Within HSE06@PBE, a (100)-oriented surface of tetragonal ZrO$_{2}$ (5.4-Å-thick slab) is found to have an IP of 5.88 eV.
Within PBEsol, an atomically thin sheet of tetragonal SnO (3L) is found to have an IP of 4.36 eV. In the lab, SnO (P4/nmm) shows an ionisation energy of 4.65 eV (film, p-type, measured in air, photoelectron spectroscopy in air).
Within HSE06@PBE, a (10$\bar{1}$0)-oriented surface of Ge3 Si1 (P6$_{3}$mc) (3.4 Å film with H-terminated surfaces) is found to have an IP of 5.27 eV.
Within WC, the (110) surface of CaMgGe (F-43m) (14.4 Å film) is found to have an IP of 3.21 eV.
A sheet of Pt6TeSe10S was studied in PBEsol (remark: doubtful), where its IP equals 5.56 eV.
Within PBE0@PBE, a (110)-oriented surface of 3C-SiC (7.8 Å film with H-terminated surfaces) is found to have an IP of 6.08 eV.
The (111) surface of antifluorite Mg2Ge (Fm-3m) (14.8 Å film) was studied in PBE, where its IP equals 3.26 eV.
A (010)-oriented surface of Ge2 Sb2 Te5 (Cm) (12.0-Å-thick slab) was studied in SCAN, where its IP equals 4.63 eV.
Within r2SCAN+rVV10, the (100) surface of KAlF4 (I-4m2) (11.0 Å film) is found to have an IP of 9.29 eV.
Within HSE06@PBE, the (11-20) surface of CuPt-ordered GaAlAs2 (R3m) (4.0 Å film) is found to have an IP of 5.82 eV.
Within r2SCAN, a (100) slab of Al1 Ga1 O3 (about 12 Å thick, orientation given in the ordered crystal's axes, with indium in place of the outermost aluminum) is found to have an IP of 6.91 eV.
A (110)-oriented surface of hieratite (K$_{2}$SiF$_{6}$) (8.8-Å-thick slab) was studied in r2SCAN, where its IP equals 8.79 eV.
A (110)-oriented surface of Cl4 I2 Li3 Na3 (P2/m) (3.5-Å-thick slab) was studied in HSE06@PBE, where its IP equals 6.88 eV.
The (010) surface of In2AlPAs2 (Cm) (6.3 Å film) was studied in PBE0@PBE, where its IP equals 5.96 eV.
Within PBEsol, a (11$\bar{2}$0)-oriented surface of Al1 Ga2 In2 Sb5 (R3m) (6.8-Å-thick slab) is found to have an IP of 4.73 eV.
The (11-20) surface of ScAlN2 (P3m1) (8.3 Å film) was studied in revPBE, where its IP equals 4.14 eV.
A (110)-oriented surface of F6 K2 Mg1 Mn1 (C2/m) (9.3-Å-thick slab) was studied in LDA, where its IP equals 4.03 eV.
A (11$\bar{2}$0)-oriented surface of Cd1 Pb1 Se1 Te1 (R3m) (4.3-Å-thick slab) was studied in PBEsol, where its IP equals 5.07 eV.
An atomically thin sheet of 6R-PbI$_{2}$ (1 layer thick) was studied in LDA, where its IP equals 6.37 eV.
A (001) slab of Al1 N3 Sc2 (ca. 13 Å thick, outermost scandium exchanged for indium) was studied in AM05, where its IP equals 3.30 eV.
A (11$\bar{2}$0)-oriented surface of As2 Ga1 In1 (R3m) (6.3-Å-thick slab) was studied in PBE, where its IP equals 4.97 eV.
Within rev-vdW-DF2, an atomically thin sheet of Mo1 Te4 W1 (Pmma) (2L) is found to have an IP of 4.97 eV.
A sheet of Bi2Te2S was studied in HSE06, where its IP equals 5.90 eV.
An atomically thin sheet of B1 P1 was studied in PBE+D4, where its IP equals 5.31 eV.